Relaxed structures from a DFT study of the ligand transfer O* + SOF2 → O-SOF* + F*, which hands F to a top In atom (originally bonded to 5 O) on bare bixbyite In2O3(111)

They can include metastable forms and reference structures, such as a clean host or a free molecule. Learned potentials proposed many of the starting structures, and made any amorphous part.

A slab (F2In48O73S), relaxed in r2SCAN+rVV10 with the first 40 atoms held:
124
Lattice="14.3236 0 0 -7.1618 12.4046 0 0 0 25" pbc="T T F"
O -0.072 6.263 6
O 1.769 9.211 6
O -1.705 9.331 6
O 3.417 6.011 6.369
O -3.668 6.436 6.37
O 0.243 12.359 6.369
O 10.505 0.03 6.508
O 8.788 2.981 6.468
O 1.933 3.287 6.508
O 5.347 3.3 6.468
O 7.343 6.12 6.468
O 9.039 9.083 6.508
In -0.003 8.268 6.784
In 6.966 1.944 6.857
In 9.152 5.06 6.857
In 5.36 5.396 6.857
In -1.804 5.543 6.966
In 3.259 8.071 6.965
In -1.463 11.191 6.966
In 10.611 2.016 7.104
In 3.6 2.203 7.105
In 1.517 5.307 7.093
In 7.267 8.181 7.105
In -3.327 8.433 7.094
In 1.802 11.065 7.093
In 0.326 2.225 7.333
In -5.4 11.005 7.333
In 5.066 11.575 7.333
O 1.904 0.682 7.372
O 12.775 1.308 7.37
O 6.798 10.41 7.373
O 5.116 0.781 7.595
O 11.085 4.04 7.595
O 5.277 7.579 7.595
O -0.346 4.232 7.854
O 3.665 9.989 7.854
O -3.326 10.585 7.854
O 1.596 7.308 8.069
O -1.633 7.364 8.07
O 0.03 10.133 8.069
O 7.216 2.188 8.99
O 5.464 5.037 8.967
O 8.801 5.13 8.969
O 10.497 1.822 9.249
O 3.503 2.389 9.242
O 7.483 8.2 9.233
O -3.92 8.286 9.347
O 1.934 4.87 9.354
O 1.967 11.661 9.395
O 0.32 1.994 9.459
O -5.605 11.137 9.459
O 5.273 11.675 9.456
In 2.053 0.822 9.811
In 5.371 1.271 9.788
In 12.585 1.356 9.818
In 10.521 3.979 9.77
In 5.603 7.13 9.753
In 6.844 10.219 9.826
In 0 4.14 9.957
In 7.168 4.126 10.013
In -3.596 10.327 9.96
In 3.571 10.349 9.975
In 1.735 6.912 10.112
In -2.054 7.437 10.108
In 0.299 10.452 10.114
In 3.796 4.289 10.166
In 8.969 6.976 10.187
In 8.714 1.155 10.273
O -0.309 6.283 10.477
O 1.878 8.997 10.478
O -1.576 9.528 10.467
O -1.925 3.397 10.559
O 5.165 9.035 10.583
O -3.249 12.369 10.554
O 10.849 5.882 10.699
O 3.801 6.461 10.697
O 6.853 0.054 10.802
O 7.09 6.073 10.991
O 5.54 3.098 11.06
O 8.861 3.225 11.081
O 1.623 0.88 11.849
O 12.766 0.913 11.84
O 7.124 10.525 11.87
O 0.355 4.042 12.069
O -3.875 10.078 12.057
O 3.452 10.719 12.097
O 3.182 4.267 12.314
O 9.2 7.513 12.318
O 9 0.796 12.464
In -0.325 6.048 12.611
O 1.551 6.957 12.569
O -1.918 7.577 12.556
In 2.104 9.088 12.614
In -1.825 9.641 12.598
O 0.34 10.16 12.591
In -1.454 2.961 12.808
In 10.736 6.104 12.83
In 3.696 6.285 12.825
In -3.846 12.231 12.835
In 1.767 2.707 12.948
In 5.359 9.611 12.853
In 0.002 12.256 12.948
In 11.088 0.201 12.994
In 8.61 9.477 12.979
In 4.987 3.298 13.085
In 7.359 6.337 13.086
In 7.164 12.389 13.15
In 9.176 2.944 13.216
O -1.927 4.985 13.407
O 9 5.04 13.444
O 3.821 8.253 13.44
O -1.913 11.554 13.371
O 3.596 1.845 13.54
O 11.076 2.235 13.526
O 5.504 5.312 13.477
O 6.907 8.309 13.584
O 0.079 1.987 13.935
O 6.642 2.109 13.887
O -5.46 11.335 13.936
O 5.401 11.443 13.943
O 7.504 0.264 15.121
F 8.78 2.617 15.183
S 6.849 1.575 15.371
F 5.304 1.096 15.611

A slab (F2In48O73S), relaxed in r2SCAN+rVV10 with the first 40 atoms held:
124
Lattice="14.3236 0 0 -7.1618 12.4046 0 0 0 25" pbc="T T F"
O -0.072 6.263 6
O 1.769 9.211 6
O -1.705 9.331 6
O 3.417 6.011 6.369
O -3.668 6.436 6.37
O 0.243 12.359 6.369
O 10.505 0.03 6.508
O 8.788 2.981 6.468
O 1.933 3.287 6.508
O 5.347 3.3 6.468
O 7.343 6.12 6.468
O 9.039 9.083 6.508
In -0.003 8.268 6.784
In 6.966 1.944 6.857
In 9.152 5.06 6.857
In 5.36 5.396 6.857
In -1.804 5.543 6.966
In 3.259 8.071 6.965
In -1.463 11.191 6.966
In 10.611 2.016 7.104
In 3.6 2.203 7.105
In 1.517 5.307 7.093
In 7.267 8.181 7.105
In -3.327 8.433 7.094
In 1.802 11.065 7.093
In 0.326 2.225 7.333
In -5.4 11.005 7.333
In 5.066 11.575 7.333
O 1.904 0.682 7.372
O 12.775 1.308 7.37
O 6.798 10.41 7.373
O 5.116 0.781 7.595
O 11.085 4.04 7.595
O 5.277 7.579 7.595
O -0.346 4.232 7.854
O 3.665 9.989 7.854
O -3.326 10.585 7.854
O 1.596 7.308 8.069
O -1.633 7.364 8.07
O 0.03 10.133 8.069
O 7.201 2.213 8.966
O 5.45 5.065 8.997
O 8.794 5.153 8.973
O 10.518 1.821 9.234
O 3.482 2.401 9.248
O 7.481 8.17 9.25
O 1.962 11.65 9.346
O 1.959 4.87 9.397
O -3.919 8.281 9.363
O 0.309 1.997 9.456
O -5.596 11.128 9.453
O 5.272 11.693 9.454
In 2.04 0.823 9.815
In 5.343 1.288 9.756
In 12.585 1.368 9.826
In 10.527 3.983 9.759
In 5.6 7.113 9.811
In 6.84 10.217 9.794
In 0.014 4.134 9.974
In 7.156 4.136 10.018
In -3.584 10.323 9.953
In 3.566 10.355 9.952
In 1.751 6.914 10.111
In -2.044 7.434 10.114
In 0.294 10.456 10.107
In 8.711 1.144 10.186
In 8.972 6.965 10.21
In 3.806 4.282 10.272
O -0.294 6.281 10.485
O 1.864 8.995 10.476
O 5.16 9.04 10.533
O -1.573 9.521 10.479
O -1.922 3.415 10.585
O -3.262 12.364 10.555
O 6.824 0.058 10.704
O 10.863 5.876 10.705
O 3.792 6.44 10.822
O 5.512 3.092 11.05
O 8.862 3.207 10.992
O 7.092 6.045 11.096
O 1.579 0.898 11.841
O 7.105 10.611 11.816
O 12.711 0.977 11.868
O 3.48 10.725 12.049
O 0.409 4.045 12.087
O -3.858 10.062 12.058
O 9.056 0.678 12.322
O 9.282 7.497 12.369
O 3.363 4.236 12.502
In -0.324 6.028 12.62
O 1.485 7.013 12.645
O -1.897 7.569 12.571
In 2.083 9.159 12.603
In -1.785 9.644 12.612
O 0.343 10.264 12.567
In 7.075 0.023 12.837
In 10.786 6.041 12.839
In 5.33 9.645 12.784
In -3.887 12.161 12.8
In -1.519 2.951 12.858
In 8.584 9.507 12.912
In 11.057 0.211 12.978
In 1.794 2.7 12.994
In 3.482 6.294 12.97
In 14.303 0.006 13.143
In 8.961 2.846 13.093
In 5.133 2.924 13.15
In 7.564 6.396 13.178
O 6.885 8.352 13.346
O 3.789 8.299 13.378
O -1.901 11.562 13.406
O 3.564 1.679 13.528
O 7.007 2.036 13.509
O 9.088 4.933 13.452
O -1.887 4.958 13.46
O 10.904 2.254 13.589
O 6.017 4.872 13.8
O 0.056 2.003 13.946
O -5.498 11.32 13.922
O 5.374 11.465 13.926
O 4.353 6.067 15.057
F 4.575 3.581 15.202
S 5.523 5.184 15.259
F 6.961 6.482 15.288

A slab (F2In48O73S), relaxed in r2SCAN+rVV10 with the first 40 atoms held:
124
Lattice="14.3236 0 0 -7.1618 12.4046 0 0 0 25" pbc="T T F"
O -0.072 6.263 6
O 1.769 9.211 6
O -1.705 9.331 6
O 3.417 6.011 6.369
O -3.668 6.436 6.37
O 0.243 12.359 6.369
O 10.505 0.03 6.508
O 8.788 2.981 6.468
O 1.933 3.287 6.508
O 5.347 3.3 6.468
O 7.343 6.12 6.468
O 9.039 9.083 6.508
In -0.003 8.268 6.784
In 6.966 1.944 6.857
In 9.152 5.06 6.857
In 5.36 5.396 6.857
In -1.804 5.543 6.966
In 3.259 8.071 6.965
In -1.463 11.191 6.966
In 10.611 2.016 7.104
In 3.6 2.203 7.105
In 1.517 5.307 7.093
In 7.267 8.181 7.105
In -3.327 8.433 7.094
In 1.802 11.065 7.093
In 0.326 2.225 7.333
In -5.4 11.005 7.333
In 5.066 11.575 7.333
O 1.904 0.682 7.372
O 12.775 1.308 7.37
O 6.798 10.41 7.373
O 5.116 0.781 7.595
O 11.085 4.04 7.595
O 5.277 7.579 7.595
O -0.346 4.232 7.854
O 3.665 9.989 7.854
O -3.326 10.585 7.854
O 1.596 7.308 8.069
O -1.633 7.364 8.07
O 0.03 10.133 8.069
O 7.218 2.196 8.959
O 5.455 5.051 8.96
O 8.8 5.148 8.955
O 10.518 1.811 9.233
O 3.474 2.386 9.233
O 7.49 8.203 9.235
O 1.936 4.864 9.365
O -3.912 8.293 9.368
O 1.973 11.64 9.374
O 0.306 1.987 9.463
O -5.595 11.138 9.467
O 5.28 11.677 9.47
In 2.043 0.826 9.81
In 5.352 1.294 9.752
In 12.582 1.358 9.832
In 10.527 3.983 9.753
In 5.604 7.126 9.755
In 6.853 10.218 9.836
In 0 4.131 9.97
In 7.16 4.135 9.974
In -3.576 10.329 9.971
In 3.575 10.334 9.979
In 1.737 6.909 10.118
In -2.046 7.438 10.126
In 0.296 10.454 10.12
In 8.718 1.142 10.191
In 3.792 4.283 10.191
In 8.973 6.975 10.19
O -0.303 6.266 10.465
O 1.865 8.998 10.493
O -1.569 9.54 10.497
O -1.934 3.396 10.579
O 5.182 9.032 10.584
O -3.253 12.381 10.569
O 6.827 0.066 10.721
O 10.837 5.87 10.704
O 3.802 6.458 10.712
O 5.513 3.115 10.988
O 8.864 3.212 10.988
O 7.102 6.071 10.989
O 1.617 0.914 11.861
O 12.728 0.954 11.882
O 7.14 10.539 11.887
O 0.343 4.029 12.091
O -3.833 10.101 12.086
O 3.487 10.68 12.102
O 9.052 0.688 12.349
O 9.209 7.488 12.35
O 3.237 4.23 12.353
O -1.915 7.544 12.489
In -0.331 6.032 12.604
O 1.54 6.96 12.576
In 2.078 9.101 12.628
O 0.333 10.261 12.622
In -1.786 9.629 12.653
In 7.074 0.087 12.843
In 10.726 6.06 12.836
In 3.708 6.255 12.842
In -3.855 12.262 12.787
In -1.52 2.956 12.857
In 5.359 9.602 12.858
In 11.066 0.191 12.986
In 1.799 2.731 12.982
In 8.638 9.478 12.989
In 8.965 2.873 13.091
In 5.171 3.209 13.088
In 7.36 6.326 13.09
In -7.158 12.399 13.166
O -1.934 4.97 13.442
O 3.811 8.238 13.441
O -1.896 11.639 13.439
O 6.981 2.146 13.483
O 8.976 4.968 13.475
O 5.535 5.289 13.477
O 3.661 1.832 13.572
O 10.904 2.251 13.583
O 6.924 8.316 13.584
O 0.073 1.998 13.949
O -5.431 11.347 13.95
O 5.397 11.456 13.95
O -2.411 9.475 14.934
S -2.479 10.785 15.581
F -0.959 11.14 15.933
F -2.783 10.341 17.093

A slab (F2In48O73S), relaxed in r2SCAN+rVV10 with the first 40 atoms held:
124
Lattice="14.3236 0 0 -7.1618 12.4046 0 0 0 25" pbc="T T F"
O -0.072 6.263 6
O 1.769 9.211 6
O -1.705 9.331 6
O 3.417 6.011 6.369
O -3.668 6.436 6.37
O 0.243 12.359 6.369
O 10.505 0.03 6.508
O 8.788 2.981 6.468
O 1.933 3.287 6.508
O 5.347 3.3 6.468
O 7.343 6.12 6.468
O 9.039 9.083 6.508
In -0.003 8.268 6.784
In 6.966 1.944 6.857
In 9.152 5.06 6.857
In 5.36 5.396 6.857
In -1.804 5.543 6.966
In 3.259 8.071 6.965
In -1.463 11.191 6.966
In 10.611 2.016 7.104
In 3.6 2.203 7.105
In 1.517 5.307 7.093
In 7.267 8.181 7.105
In -3.327 8.433 7.094
In 1.802 11.065 7.093
In 0.326 2.225 7.333
In -5.4 11.005 7.333
In 5.066 11.575 7.333
O 1.904 0.682 7.372
O 12.775 1.308 7.37
O 6.798 10.41 7.373
O 5.116 0.781 7.595
O 11.085 4.04 7.595
O 5.277 7.579 7.595
O -0.346 4.232 7.854
O 3.665 9.989 7.854
O -3.326 10.585 7.854
O 1.596 7.308 8.069
O -1.633 7.364 8.07
O 0.03 10.133 8.069
O 7.208 2.212 8.962
O 5.452 5.06 8.986
O 8.806 5.147 8.959
O 10.516 1.817 9.233
O 3.471 2.393 9.239
O 7.488 8.2 9.233
O 1.94 4.863 9.389
O -3.912 8.295 9.368
O 1.971 11.646 9.355
O 0.306 1.992 9.464
O -5.596 11.138 9.463
O 5.278 11.684 9.462
In 2.041 0.827 9.827
In 5.344 1.288 9.75
In 12.58 1.363 9.826
In 10.525 3.988 9.753
In 5.601 7.114 9.79
In 6.847 10.216 9.81
In 0.001 4.133 9.976
In 7.156 4.143 10.005
In -3.583 10.337 9.967
In 3.573 10.344 9.961
In 1.742 6.908 10.114
In -2.046 7.441 10.117
In 0.302 10.453 10.111
In 8.71 1.145 10.182
In 3.794 4.277 10.243
In 8.978 6.979 10.188
O -0.308 6.279 10.483
O 1.87 8.992 10.475
O -1.572 9.53 10.481
O -1.935 3.407 10.58
O 5.171 9.03 10.557
O -3.258 12.376 10.575
O 6.827 0.058 10.699
O 10.852 5.883 10.712
O 3.786 6.433 10.779
O 5.501 3.088 11.015
O 8.863 3.214 10.988
O 7.153 6.094 11.012
O 1.6 0.897 11.867
O 12.714 0.966 11.872
O 7.117 10.556 11.854
O 0.355 4.038 12.099
O -3.85 10.082 12.082
O 3.485 10.706 12.066
O 9.047 0.682 12.333
O 3.27 4.189 12.447
O 9.244 7.502 12.379
In -0.343 6.034 12.619
O 1.497 6.988 12.611
O -1.909 7.579 12.576
In 2.09 9.128 12.605
In -1.775 9.658 12.614
O 0.353 10.263 12.57
In 7.064 0.051 12.828
In 10.739 6.056 12.842
In 5.343 9.617 12.816
In -3.868 12.2 12.84
In -1.531 2.956 12.853
In 3.537 6.25 12.924
In 11.055 0.201 12.976
In 1.775 2.703 13.006
F 5.62 5.219 12.962
In 8.606 9.495 12.965
In 8.955 2.856 13.083
In 5.12 3.026 13.117
In 7.462 6.38 13.137
In 7.142 12.401 13.154
O 6.982 2.1 13.448
O 3.809 8.26 13.381
O -1.889 11.579 13.424
O -1.934 4.969 13.452
O 8.995 4.953 13.465
O 6.904 8.335 13.524
O 3.589 1.739 13.608
O 10.895 2.255 13.582
O -5.487 11.331 13.946
O 5.375 11.456 13.934
O 0.04 1.995 13.954
O 4.016 5.872 15.092
F 5.293 3.756 15.246
O 6.487 5.974 15.307
S 5.226 5.464 15.846

A slab (F2In48O73S), relaxed in r2SCAN+rVV10 with the first 40 atoms held:
124
Lattice="14.3236 0 0 -7.1618 12.4046 0 0 0 25" pbc="T T F"
O -0.072 6.263 6
O 1.769 9.211 6
O -1.705 9.331 6
O 3.417 6.011 6.369
O -3.668 6.436 6.37
O 0.243 12.359 6.369
O 10.505 0.03 6.508
O 8.788 2.981 6.468
O 1.933 3.287 6.508
O 5.347 3.3 6.468
O 7.343 6.12 6.468
O 9.039 9.083 6.508
In -0.003 8.268 6.784
In 6.966 1.944 6.857
In 9.152 5.06 6.857
In 5.36 5.396 6.857
In -1.804 5.543 6.966
In 3.259 8.071 6.965
In -1.463 11.191 6.966
In 10.611 2.016 7.104
In 3.6 2.203 7.105
In 1.517 5.307 7.093
In 7.267 8.181 7.105
In -3.327 8.433 7.094
In 1.802 11.065 7.093
In 0.326 2.225 7.333
In -5.4 11.005 7.333
In 5.066 11.575 7.333
O 1.904 0.682 7.372
O 12.775 1.308 7.37
O 6.798 10.41 7.373
O 5.116 0.781 7.595
O 11.085 4.04 7.595
O 5.277 7.579 7.595
O -0.346 4.232 7.854
O 3.665 9.989 7.854
O -3.326 10.585 7.854
O 1.596 7.308 8.069
O -1.633 7.364 8.07
O 0.03 10.133 8.069
O 7.236 2.192 8.945
O 5.444 5.051 8.964
O 8.811 5.158 8.95
O 10.525 1.813 9.228
O 3.497 2.372 9.238
O 7.473 8.207 9.24
O 1.933 4.855 9.371
O -3.922 8.296 9.362
O 1.981 11.647 9.358
O 0.311 1.988 9.48
O -5.597 11.175 9.487
O 5.28 11.679 9.469
In 5.364 1.288 9.749
In 10.531 3.995 9.749
In 12.582 1.36 9.822
In 5.556 7.107 9.799
In 6.848 10.216 9.833
In 2.046 0.87 9.897
In 7.176 4.137 9.949
In -0.013 4.152 9.963
In -3.591 10.331 9.956
In 3.578 10.338 9.972
In 1.74 6.903 10.134
In -2.058 7.442 10.117
In 0.309 10.449 10.105
In 8.727 1.144 10.177
In 3.804 4.257 10.204
In 8.956 6.984 10.183
O -0.339 6.282 10.471
O 1.879 9.012 10.465
O -1.577 9.54 10.481
O -1.944 3.401 10.57
O 5.171 9.024 10.589
O -3.252 12.369 10.595
O 6.832 0.053 10.691
O 10.828 5.893 10.716
O 3.772 6.383 10.816
O 5.604 3.088 10.991
O 8.881 3.217 10.974
O 7.104 6.069 10.976
O 12.742 0.974 11.877
O 7.117 10.577 11.876
O 1.773 1.075 11.999
O 0.295 4.083 12.065
O -3.86 10.05 12.082
O 3.491 10.689 12.096
O 9.054 0.688 12.331
O 3.4 3.928 12.303
O 9.172 7.5 12.352
O 1.482 7.011 12.467
In -0.353 6.061 12.634
O -1.935 7.599 12.589
In 2.089 9.101 12.606
In -1.765 9.672 12.61
O 0.344 10.275 12.597
In 7.067 0.074 12.808
In -1.554 2.986 12.835
In 10.687 6.076 12.843
In -3.894 12.137 12.772
In 5.316 9.592 12.875
In 11.07 0.197 12.977
In 3.484 6.126 13.013
In 8.578 9.485 12.98
In 8.975 2.876 13.07
In 5.357 3.388 13.094
In 7.327 6.378 13.074
In 0.001 0.049 13.17
In 1.71 2.988 13.164
O -1.975 4.994 13.434
O 5.495 5.425 13.45
O 3.767 8.201 13.439
O -1.924 11.638 13.395
O 6.994 2.127 13.451
O 8.929 4.974 13.457
O 10.898 2.254 13.576
O 6.898 8.354 13.605
O -5.479 11.347 13.941
O 5.397 11.473 13.944
O 3.573 1.644 14.049
O 0.024 2.048 13.964
F 2.113 4.931 14.265
O 4.941 3.058 15.373
S 4.026 1.912 15.496
F 2.648 2.586 16.018

A slab (F2In48O73S), relaxed in r2SCAN+rVV10 with the first 40 atoms held:
124
Lattice="14.3236 0 0 -7.1618 12.4046 0 0 0 25" pbc="T T F"
O -0.072 6.263 6
O 1.769 9.211 6
O -1.705 9.331 6
O 3.417 6.011 6.369
O -3.668 6.436 6.37
O 0.243 12.359 6.369
O 10.505 0.03 6.508
O 8.788 2.981 6.468
O 1.933 3.287 6.508
O 5.347 3.3 6.468
O 7.343 6.12 6.468
O 9.039 9.083 6.508
In -0.003 8.268 6.784
In 6.966 1.944 6.857
In 9.152 5.06 6.857
In 5.36 5.396 6.857
In -1.804 5.543 6.966
In 3.259 8.071 6.965
In -1.463 11.191 6.966
In 10.611 2.016 7.104
In 3.6 2.203 7.105
In 1.517 5.307 7.093
In 7.267 8.181 7.105
In -3.327 8.433 7.094
In 1.802 11.065 7.093
In 0.326 2.225 7.333
In -5.4 11.005 7.333
In 5.066 11.575 7.333
O 1.904 0.682 7.372
O 12.775 1.308 7.37
O 6.798 10.41 7.373
O 5.116 0.781 7.595
O 11.085 4.04 7.595
O 5.277 7.579 7.595
O -0.346 4.232 7.854
O 3.665 9.989 7.854
O -3.326 10.585 7.854
O 1.596 7.308 8.069
O -1.633 7.364 8.07
O 0.03 10.133 8.069
O 7.236 2.192 8.943
O 8.808 5.161 8.948
O 5.436 5.051 8.964
O 10.52 1.816 9.227
O 3.492 2.37 9.243
O 7.473 8.208 9.241
O 1.932 4.856 9.373
O -3.925 8.293 9.359
O 1.98 11.652 9.359
O 0.314 1.985 9.489
O -5.596 11.189 9.495
O 5.283 11.675 9.464
In 5.362 1.282 9.738
In 10.525 3.995 9.747
In 12.577 1.358 9.814
In 5.555 7.107 9.799
In 6.853 10.219 9.837
In 2.046 0.884 9.939
In 7.174 4.141 9.934
In -0.012 4.152 9.965
In -3.593 10.327 9.954
In 3.583 10.342 9.969
In 1.736 6.906 10.134
In -2.06 7.435 10.114
In 0.313 10.449 10.108
In 8.723 1.145 10.182
In 3.789 4.254 10.218
In 8.953 6.986 10.187
O 1.895 9.016 10.446
O -0.345 6.274 10.466
O -1.577 9.534 10.469
O -1.947 3.4 10.565
O 5.179 9.025 10.594
O -3.251 12.367 10.6
O 6.825 0.06 10.699
O 10.821 5.89 10.715
O 3.777 6.374 10.822
O 5.594 3.089 10.967
O 8.872 3.22 10.975
O 7.098 6.065 10.981
O 12.727 0.959 11.859
O 7.128 10.589 11.883
O 1.832 1.121 12.069
O 0.293 4.087 12.067
O -3.857 10.045 12.075
O 3.5 10.689 12.093
O 9.045 0.683 12.333
O 3.385 3.932 12.348
O 1.478 7.032 12.428
O 9.171 7.502 12.352
In -0.343 6.058 12.636
O -1.931 7.586 12.583
In 2.101 9.102 12.591
In -1.749 9.645 12.598
O 0.361 10.273 12.562
In 7.062 0.074 12.818
In -1.584 2.988 12.811
In 10.687 6.079 12.843
In -3.852 12.131 12.766
In 5.322 9.596 12.875
In 11.069 0.194 12.977
In 5.37 3.366 13.043
In 3.485 6.128 13.012
In 8.588 9.494 12.981
In 8.975 2.883 13.073
In 7.326 6.375 13.079
In 0.002 0.059 13.177
In 1.664 3.034 13.248
O -1.978 4.995 13.429
O 3.775 8.197 13.435
O -1.899 11.575 13.397
O 7.01 2.144 13.484
O 8.931 4.98 13.463
O 5.502 5.391 13.477
O 10.887 2.249 13.576
O 6.905 8.357 13.604
O -0.056 2.047 13.941
O -5.452 11.369 13.94
O 5.4 11.472 13.946
O 4.152 1.603 13.968
F 2.025 5.062 14.24
S 3.762 1.888 15.417
O 2.415 2.454 15.386
F 4.739 3.243 15.548

A slab (F2In48O73S), relaxed in r2SCAN+rVV10 with the first 40 atoms held:
124
Lattice="14.3236 0 0 -7.1618 12.4046 0 0 0 25" pbc="T T F"
O -0.072 6.263 6
O 1.769 9.211 6
O -1.705 9.331 6
O 3.417 6.011 6.369
O -3.668 6.436 6.37
O 0.243 12.359 6.369
O 10.505 0.03 6.508
O 8.788 2.981 6.468
O 1.933 3.287 6.508
O 5.347 3.3 6.468
O 7.343 6.12 6.468
O 9.039 9.083 6.508
In -0.003 8.268 6.784
In 6.966 1.944 6.857
In 9.152 5.06 6.857
In 5.36 5.396 6.857
In -1.804 5.543 6.966
In 3.259 8.071 6.965
In -1.463 11.191 6.966
In 10.611 2.016 7.104
In 3.6 2.203 7.105
In 1.517 5.307 7.093
In 7.267 8.181 7.105
In -3.327 8.433 7.094
In 1.802 11.065 7.093
In 0.326 2.225 7.333
In -5.4 11.005 7.333
In 5.066 11.575 7.333
O 1.904 0.682 7.372
O 12.775 1.308 7.37
O 6.798 10.41 7.373
O 5.116 0.781 7.595
O 11.085 4.04 7.595
O 5.277 7.579 7.595
O -0.346 4.232 7.854
O 3.665 9.989 7.854
O -3.326 10.585 7.854
O 1.596 7.308 8.069
O -1.633 7.364 8.07
O 0.03 10.133 8.069
O 8.803 5.139 8.944
O 7.199 2.213 8.968
O 5.429 5.038 8.977
O 10.509 1.816 9.225
O 3.488 2.387 9.246
O 7.489 8.229 9.223
O -3.915 8.301 9.346
O 1.931 4.843 9.407
O 1.977 11.641 9.358
O 0.307 1.989 9.486
O -5.596 11.179 9.483
O 5.273 11.675 9.458
In 10.51 3.993 9.746
In 5.351 1.31 9.775
In 12.567 1.36 9.807
In 5.587 7.109 9.77
In 6.845 10.223 9.816
In 2.051 0.866 9.875
In 7.141 4.139 10.002
In -0.019 4.151 9.97
In -3.587 10.334 9.953
In 3.575 10.33 9.971
In 1.735 6.901 10.117
In 8.974 6.983 10.149
In -2.056 7.446 10.11
In 0.308 10.453 10.111
In 8.712 1.143 10.183
In 3.792 4.255 10.279
O -0.319 6.3 10.482
O 1.868 8.987 10.485
O -1.575 9.535 10.471
O -1.949 3.408 10.563
O 5.179 9.019 10.583
O -3.254 12.37 10.591
O 6.821 0.055 10.693
O 10.844 5.893 10.7
O 3.767 6.426 10.742
O 7.15 6.101 10.926
O 8.863 3.218 10.98
O 5.501 3.11 11.088
O 12.692 0.959 11.845
O 7.117 10.598 11.856
O 1.804 1.086 11.984
O 0.279 4.103 12.092
O -3.854 10.055 12.07
O 3.487 10.682 12.079
O 9.05 0.667 12.309
O 9.198 7.52 12.326
O 3.269 4.107 12.496
In -0.37 6.082 12.627
O 1.527 6.954 12.602
O -1.932 7.597 12.578
In 2.082 9.108 12.622
In -1.755 9.659 12.601
O 0.353 10.266 12.576
In 7.058 0.086 12.822
In -1.615 2.984 12.815
In 10.689 6.078 12.831
In -3.854 12.14 12.775
In 3.652 6.267 12.884
In 5.333 9.62 12.858
In 11.04 0.194 12.968
In 7.385 6.412 13.04
In 8.592 9.506 12.96
In 14.285 0.027 13.146
In 1.645 2.9 13.102
In 8.944 2.881 13.085
O 5.555 5.504 13.168
In 5.308 3.394 13.277
O 7.008 2.116 13.43
O -1.98 4.998 13.432
O 8.949 4.989 13.439
O -1.899 11.586 13.383
O 3.785 8.268 13.46
O 10.864 2.253 13.575
O 6.918 8.385 13.581
O -0.073 2.003 13.9
O -5.483 11.374 13.907
O 5.371 11.476 13.939
O 3.812 1.497 14.111
F 5.129 3.748 15.216
O 2.324 2.96 15.274
S 2.983 1.635 15.413
F 4.096 1.858 16.518

A slab (F2In48O73S), relaxed in r2SCAN+rVV10 with the first 40 atoms held:
124
Lattice="14.3236 0 0 -7.1618 12.4046 0 0 0 25" pbc="T T F"
O -0.072 6.263 6
O 1.769 9.211 6
O -1.705 9.331 6
O 3.417 6.011 6.369
O -3.668 6.436 6.37
O 0.243 12.359 6.369
O 10.505 0.03 6.508
O 8.788 2.981 6.468
O 1.933 3.287 6.508
O 5.347 3.3 6.468
O 7.343 6.12 6.468
O 9.039 9.083 6.508
In -0.003 8.268 6.784
In 6.966 1.944 6.857
In 9.152 5.06 6.857
In 5.36 5.396 6.857
In -1.804 5.543 6.966
In 3.259 8.071 6.965
In -1.463 11.191 6.966
In 10.611 2.016 7.104
In 3.6 2.203 7.105
In 1.517 5.307 7.093
In 7.267 8.181 7.105
In -3.327 8.433 7.094
In 1.802 11.065 7.093
In 0.326 2.225 7.333
In -5.4 11.005 7.333
In 5.066 11.575 7.333
O 1.904 0.682 7.372
O 12.775 1.308 7.37
O 6.798 10.41 7.373
O 5.116 0.781 7.595
O 11.085 4.04 7.595
O 5.277 7.579 7.595
O -0.346 4.232 7.854
O 3.665 9.989 7.854
O -3.326 10.585 7.854
O 1.596 7.308 8.069
O -1.633 7.364 8.07
O 0.03 10.133 8.069
O 7.191 2.204 8.987
O 5.443 5.036 8.979
O 8.803 5.135 8.954
O 10.505 1.82 9.235
O 7.486 8.218 9.228
O 3.505 2.397 9.257
O 1.937 4.855 9.38
O -3.914 8.29 9.355
O 1.971 11.646 9.366
O 0.306 1.991 9.46
O -5.598 11.139 9.46
O 5.277 11.683 9.465
In 10.531 3.997 9.735
In 2.05 0.828 9.815
In 5.356 1.305 9.825
In 12.579 1.362 9.829
In 5.6 7.129 9.759
In 6.849 10.223 9.829
In 0 4.131 9.97
In 7.136 4.144 10.015
In -3.589 10.332 9.96
In 3.578 10.344 9.973
In 1.734 6.904 10.109
In -2.049 7.435 10.111
In 0.303 10.436 10.103
In 8.706 1.145 10.186
In 8.975 6.98 10.171
In 3.799 4.28 10.251
O -0.314 6.276 10.481
O 1.884 8.996 10.47
O -1.574 9.521 10.474
O -1.942 3.403 10.573
O 5.173 9.037 10.592
O -3.252 12.367 10.561
O 10.846 5.885 10.707
O 3.785 6.475 10.691
O 6.859 0.048 10.767
O 8.866 3.232 10.991
O 7.141 6.101 10.953
O 5.546 3.113 11.148
O 1.587 0.885 11.843
O 12.705 0.965 11.876
O 7.123 10.55 11.872
O 0.333 4.029 12.089
O -3.862 10.074 12.068
O 3.454 10.727 12.089
O 9.042 0.794 12.36
O 3.172 4.285 12.391
O 9.209 7.492 12.357
In -0.325 6.033 12.615
O 1.535 6.974 12.569
O -1.913 7.568 12.574
In 2.109 9.093 12.608
In -1.814 9.636 12.605
O 0.35 10.159 12.57
In 10.733 6.09 12.837
In 3.676 6.324 12.828
In -3.832 12.238 12.819
In -1.491 2.957 12.854
In 5.364 9.62 12.861
In 0.042 12.245 12.887
In 11.07 0.194 13.008
In 1.782 2.703 12.967
In 9.149 2.932 13.04
In 8.619 9.499 12.989
In 7.369 6.377 13.064
O 5.526 5.466 13.25
In -7.157 12.401 13.155
In 5.004 3.382 13.283
O -1.943 4.973 13.427
O -1.867 11.564 13.367
O 3.626 1.809 13.468
O 8.985 4.97 13.465
O 3.81 8.292 13.463
O 6.933 8.356 13.595
O 10.975 2.239 13.657
O 7.02 2.143 13.814
O 0.066 1.992 13.949
O -5.445 11.355 13.935
O 5.397 11.461 13.949
O 7.846 0.306 15.054
S 7.123 1.59 15.287
F 5.344 3.578 15.264
F 5.654 1.06 15.51
